HSE06 on r2SCAN geometries predicts that heavily tin-doped InP (F-43m, 1.2×10²¹ dopant atoms/cm³ on 6.25% of the phosphorus sites) (periodically repeated neutral impurity, at the pure host's r2SCAN+rVV10 lattice constants, SOC not included) (remark: not checked against measurements; its carriers are neither clearly free nor bound; the valence band edge is ill-defined) has an energy shift upon doping of the lowest component of the split valence band maximum of -0.527 eV, a SW of the lowest VBM sublevel of 28 %, a change in energy with doping of the next-to-lowest level arising from valence band edge splitting of 0.458 eV and a spectral weight of the second-lowest sublevel of the split valence band edge of 69 %.
DFT (r2SCAN) gives Sc-doped ZnO (P63mc, 1.39% of Zn sites substituted, 5.9×10²⁰ cm⁻³) (without spin-orbit coupling, periodic arrangement of neutral dopant atoms, undoped bulk r2SCAN cell dimensions) (remark: not checked against measurements) an energy shift upon doping of the lowest component of the split valence band maximum of -0.272 eV, a SW of the lowest VBM sublevel of 11 %, a change in energy with doping of the next-to-lowest level arising from valence band edge splitting of 0.011 eV and a spectral weight of the second-lowest sublevel of the split valence band edge of 84 %.
TASK on r2SCAN geometries gives Si3Ge (P-4m2) with In on 0.521% of the Si sites (1.9×10²⁰ cm⁻³) (ordered alloy, periodic array of neutral dopants, site beside 2 Si and 2 Ge, at the undoped r2SCAN lattice, site symmetry mm2, no spin-orbit coupling) (remark: not checked against measurements; another form is close in energy, and other methods may prefer it) an energy shift upon doping of the lowest component of the split valence band maximum of -0.225 eV, a SW of the lowest VBM sublevel of 15 %, a change in energy with doping of the next-to-lowest level arising from valence band edge splitting of 0.077 eV and a spectral weight of the second-lowest sublevel of the split valence band edge of 84 %.
DFT (r2SCAN) gives Fd-3m diamond doped to a level of 1.4×10²¹/cm³ by replacing 0.781% of its C with Sn (without spin-orbit coupling, periodic arrangement of neutral dopant atoms, undoped bulk r2SCAN cell dimensions) (remark: not checked against measurements) an energy shift upon doping of the lowest component of the split valence band maximum of -0.569 eV, a SW of the lowest VBM sublevel of 38 %, a change in energy with doping of the next-to-lowest level arising from valence band edge splitting of 0.415 eV and a spectral weight of the second-lowest sublevel of the split valence band edge of 59 %.
r2SCAN on r2SCAN+rVV10 geometries predicts that 2H-MoTe2:Sb (P63/mmc, 6.25% Te-site substitution, [Sb] = 1.6×10²¹ cm⁻³) (non-SOC calculation, bulk layered phase, ordered array of charge-neutral dopants, undoped lattice constants from r2SCAN+rVV10) (remark: not checked against measurements; its carriers are neither clearly free nor bound; the valence band edge is ill-defined) has an energy shift upon doping of the lowest component of the split valence band maximum of -0.324 eV, a SW of the lowest VBM sublevel of 26 %, a change in energy with doping of the next-to-lowest level arising from valence band edge splitting of 0.302 eV and a spectral weight of the second-lowest sublevel of the split valence band edge of 69 %.
DFT (r2SCAN) predicts that β-Ga2O3 (C2/m) with Se on 1.11% of the O sites (6.3×10²⁰ cm⁻³) (periodic array of neutral dopants, site beside 3 Ga (1 of them tetrahedral), at the undoped r2SCAN lattice, no spin-orbit coupling) (remark: not checked against measurements) has an energy shift upon doping of the lowest component of the split valence band maximum of -0.037 eV, a SW of the lowest VBM sublevel of 73 %, a change in energy with doping of the next-to-lowest level arising from valence band edge splitting of 0.692 eV and a spectral weight of the second-lowest sublevel of the split valence band edge of 7 %.
DFT (r2SCAN) predicts that MgZnO2, Pmc2₁ phase, with 12.5% of Zn replaced by Si (2.6 × 10^21 cm^-3) (chemically ordered alloy, supercell of neutral dopants, lattice constants from undoped r2SCAN, m dopant site, SOC not included) (remark: not checked against measurements; the host is distorted throughout the cell) has an energy shift upon doping of the lowest component of the split valence band maximum of -0.515 eV, a SW of the lowest VBM sublevel of 11 %, a change in energy with doping of the next-to-lowest level arising from valence band edge splitting of -0.446 eV, a spectral weight of the second-lowest sublevel of the split valence band edge of 9 %, a shift upon doping of the third-lowest split VB-edge level of -0.037 eV and a spectral weight of level 3 (third-lowest in energy) of the split valence band edge of 45 %.
LAK on r2SCAN geometries predicts that heavily doped Ge (Fd-3m) with Zn substituting for 0.781% of the host atoms (3.4×10²⁰ cm⁻³) (periodically repeated neutral dopants, lattice constants fixed at the undoped r2SCAN values, no SOC, L-point conduction band edge) (remark: not checked against measurements) has an energy shift upon doping of the lowest component of the split valence band maximum of -0.461 eV, a SW of the lowest VBM sublevel of 12 %, a change in energy with doping of the next-to-lowest level arising from valence band edge splitting of 0.144 eV and a spectral weight of the second-lowest sublevel of the split valence band edge of 87 %.
LAK on r2SCAN geometries gives Tl-doped Si3Ge (P-4m2, 1.04% of Si sites substituted, 3.8×10²⁰ cm⁻³) (ordered alloy host, neutral dopants in a periodic supercell, site with 2 Si and 2 Ge neighbors, lattice fixed at undoped r2SCAN values, C_2v site, without spin-orbit coupling) (remark: not checked against measurements; another form is close in energy, and other methods may prefer it; its carriers are neither clearly free nor bound; the valence band edge is ill-defined) an energy shift upon doping of the lowest component of the split valence band maximum of -0.378 eV, a SW of the lowest VBM sublevel of 10 %, a change in energy with doping of the next-to-lowest level arising from valence band edge splitting of -0.277 eV, a spectral weight of the second-lowest sublevel of the split valence band edge of 18 %, a shift upon doping of the third-lowest split VB-edge level of 0.146 eV and a spectral weight of level 3 (third-lowest in energy) of the split valence band edge of 39 %.
TASK on r2SCAN geometries predicts that cubic SrTiO3 (Pm-3m) with Si at 12.5% of the Ti positions and a dopant density of 2.1 × 10²¹ /cm³ (without spin-orbit coupling, periodic arrangement of neutral dopant atoms, undoped bulk r2SCAN cell dimensions) (remark: not checked against measurements) has an energy shift upon doping of the lowest component of the split valence band maximum of 0.001 eV, a SW of the lowest VBM sublevel of 27 %, a change in energy with doping of the next-to-lowest level arising from valence band edge splitting of 0.171 eV and a spectral weight of the second-lowest sublevel of the split valence band edge of 72 %.